Calculated properties

| Compound | Space group | System | Functional | Remark | Result |
|---|---|---|---|---|---|
| PbO2 | C2/m | (100) surface, 7.8 Å film | TM | - | E_vac − E_VBM 7.50 eV |
| Bi₂PoSe₂ | R3m | 2D form, number of layers: 1 | optB86b-vdW | doubtful | E_vac − E_CBM 5.27 eV |
| HfZrTiS6 | - | Cl substituting for S (next to 2 Hf and 1 Zr) in a sheet, 8.33% Cl | r2SCAN meta-GGA | - | computed width of the largest electronic gap close to EF 1.142 eV; computed energy gap between occupied and unoccupied states 0.000 eV |
| InPd₃Sn₂ | C2/m | substitutional Zn on the In site, 1 out of 6 | HSE06 hybrid DFT | - | ΔE_sub 0.42 eV |